Simulation summary

Formula & Symmetry & System & Functional & Result \\
\hline
IrIn$_2$ & Fddd & +1.5% biaxial strain in the (001) plane & DFT (r2SCAN) & lattice parameter a 5.440 Å; unit cell dimension b 10.04 Å; cell length c 17.86 Å; mass density 11.49 g/cm^3; mean distance to the closest neighbouring atom 2.749 Å; smallest first-neighbour distance of indium 2.708 Å \\
TiMo & Fd-3m & - & hybrid DFT (HSE06) & Poisson's ratio from the Hill-averaged bulk and shear moduli 0.398; v$_L$ (polycrystal) 5.732 km s⁻¹; aggregate shear-wave velocity V$_S$ 2.357 km s⁻¹; Debye temperature from elastic wave velocities 316.8 K \\